First-principles data

sigma-9 (114)[1-10] symmetric tilt grain boundary in bcc Mo containing Sc, one impurity atom per 0.84 nm² / GGA-PBEsol (remark: the same calculation in r2SCAN missed its lab check) / segregation energy from a substitutional site in bulk Mo (negative if bound) (most stable site) -1.26 eV